Q: What does r2SCAN give for GaAu2MgBa in No. 119?
A: The resistivity from phonons at 300 K (in the basal plane) is 23.11 μΩ cm, the resistivity from phonons at 300 K (along c) is 62.46 μΩ cm, the electron-phonon coupling constant λ is 0.542 and the electrons' mean free path at 300 K is 5.683 nm.

Task: estimate the r2SCAN result for W in Im-3m (+1% uniaxial strain along [111], other dimensions held).
Answer: resistivity from phonons at 300 K (in the basal plane) 5.215 μΩ cm, resistivity from phonons at 300 K (along c) 5.291 μΩ cm, electron-phonon coupling constant λ 0.258 and electrons' mean free path at 300 K 18.98 nm
In experiments on unstrained W (Im-3m), the resistivity is 5.49 μΩ cm (conductivity). In experiments on unstrained W (bcc, Im-3m), the resistivity is 5.65 μΩ cm (300 K) and the electron–phonon coupling constant is 0.25.

Task: estimate the r2SCAN result for Ag2LaMg in No. 166.
Answer: resistivity from phonons at 300 K (in the basal plane) 22.93 μΩ cm, resistivity from phonons at 300 K (along c) 53.54 μΩ cm, electron-phonon coupling constant λ 0.564 and electrons' mean free path at 300 K 4.517 nm

Task: estimate the r2SCAN result for V2WSi2 in P4/mbm.
Answer: resistivity from phonons at 300 K (in the basal plane) 52.39 μΩ cm, resistivity from phonons at 300 K (along c) 88.24 μΩ cm, electron-phonon coupling constant λ 0.834 and electrons' mean free path at 300 K 2.252 nm

Q: What does r2SCAN give for AgAu2Nb in No. 123?
A: The resistivity from phonons at 300 K (in the basal plane) is 12.58 μΩ cm, the resistivity from phonons at 300 K (along c) is 23.46 μΩ cm, the electron-phonon coupling constant λ is 0.456 and the electrons' mean free path at 300 K is 6.923 nm.

Task: estimate the r2SCAN result for TiNbB4 in No. 191.
Answer: resistivity from phonons at 300 K (in the basal plane) 5.780 μΩ cm, resistivity from phonons at 300 K (along c) 6.163 μΩ cm, electron-phonon coupling constant λ 0.313 and electrons' mean free path at 300 K 15.96 nm

Task: estimate the r2SCAN result for BaZnGaSn2 in I-4m2.
Answer: resistivity from phonons at 300 K (in the basal plane) 21.34 μΩ cm, resistivity from phonons at 300 K (along c) 135.9 μΩ cm, electron-phonon coupling constant λ 0.396 and electrons' mean free path at 300 K 10.25 nm

Task: estimate the r2SCAN result for Sn4NiIr in No. 123 (on the lattice of CoNiSn4).
Answer: resistivity from phonons at 300 K (in the basal plane) 8.925 μΩ cm, resistivity from phonons at 300 K (along c) 11.06 μΩ cm, electron-phonon coupling constant λ 0.214 and electrons' mean free path at 300 K 19.62 nm